At the r²SCAN + spin-orbit coupling level, p-type transport in NaBeB$_3$O$_6$ (Pna2$_1$) (remark: The holes are so heavy that they may hop rather than move in bands, which the calculation assumes) shows a Seebeck coefficient α for a doping density of 1e+18/cm³ at 900 K of 855 μV/K, a Seebeck coefficient α for a doping density of 1e+19/cm³ at 900 K of 656 μV/K, a Seebeck coefficient α for a doping density of 1e+20/cm³ at 900 K of 458 μV/K and a Seebeck coefficient α for a doping density of 1e+21/cm³ at 900 K of 259 μV/K.